r2SCAN+rVV10 gives ZrO2:Sc (6.25 cat%) in the monoclinic P21/c phase with compensating V_O on 1.56% of sites (+3% biaxial strain relative to the polar phase's (111) plane, lowest-energy orientation for this phase, one Zr30Sc2O63 SQS cell) a mean Bader charge of Sc of 2.11 e, a mean Bader charge of Zr of 2.68 e and a mean Bader charge of O of -1.34 e.